Computed values

Task: estimate the PET-OMAD-S (machine-learned potential) result for a neutral zinc vacancy (5-fold site) in Sc<sub>3</sub>Zn<sub>9</sub>Al<sub>2</sub> in C2/m, #12 (28 atoms per supercell, pure elements as reference).
Answer: formation energy E<sub>f</sub> 1.1 eV

Q: What does Stillinger-Weber (force field) give for HgZn<sub>2</sub>S<sub>2</sub>Te in Imm2, #44?
A: The bulk modulus B is 78 GPa.

Q: What does hybrid DFT (HSE06) give for InAl<sub>3</sub>P<sub>2</sub>Sb<sub>2</sub> in Cmm2, #35?
A: The cell parameter a is 8.321 Å, the lattice constant b is 8.382 Å and the cell length c is 5.928 Å.

Q: What does DFT (PBEsol) give for WSnS<sub>3</sub>Se in Imm2, #44?
A: The bulk modulus B is 34 GPa.

Q: What does hybrid DFT (HSE06) give for the Y<sub>4</sub>RuNi<sub>3</sub>(110) surface in P4/mmm, #123 (thickness t = 7.1 Å)?
A: The work function is 3.4 eV.

Task: estimate the r2SCAN+rVV10 result for the Cr<sub>3</sub>Si<sub>4</sub>(110) surface in I4/mmm, #139 (thickness t = 8.5 Å).
Answer: surface energy 2.2 J m-2

Task: estimate the optB86b-vdW result for gallium at the tin position in SnPSe<sub>3</sub> in P2<sub>1</sub>/c, #14 (1 out of 8).
Answer: computed largest gap near E<sub>F</sub> 1.061 eV and computed E<sub>LUMO</sub> − E<sub>HOMO</sub> 0.000 eV
In experiments on undoped SnPSe3 (P21/c), the band gap is 1.73 eV (single crystal).

Task: estimate the DFT (r2SCAN) result for Lu substituting for Sc (next to 4 As and 2 Se) in Sc5As2Se2 in Cmce (1 in 20).
Answer: cell parameter a 13.54 Å, lattice constant b 7.236 Å, cell length c 7.242 Å, mean dopant-site bond length (CN = 6) 2.775 Å and lattice volume change on a per-atom basis 0.685 %

Q: What does hybrid DFT (HSE06) give for the Rb<sub>2</sub>PdO<sub>2</sub>(010) surface in Immm, #71 (thickness t = 9.2 Å)?
A: The valence band maximum below the vacuum level is 3.7 eV.

Task: estimate the r2SCAN+SOC result for N substituting for P (site 5 of 6) in TaNb3AsP3 in Cm (1 in 12) (remark: doubtful: it includes the strain energy of another functional's geometry).
Answer: substitution energy E<sub>sub</sub> 1.5 eV

Q: What does GAM give for yttrium at the scandium position (13-fold site) in Sc<sub>4</sub>HfRu in P4/mmm, #123 (1 out of 16)?
A: The density of states N(E) averaged over approximately E<sub>F</sub> ± 0.4 eV is 1.077 states/eV per atom.

Q: What does DFT (r2SCAN) give for calcium at the platinum position in A15 Nb<sub>3</sub>Pt in Pm-3n, #223 (1 out of 8)?
A: The cell parameter a is 5.203 Å, the mean dopant-site bond length (CN = 12) is 2.988 Å and the lattice volume change on a per-atom basis is 1.860 %.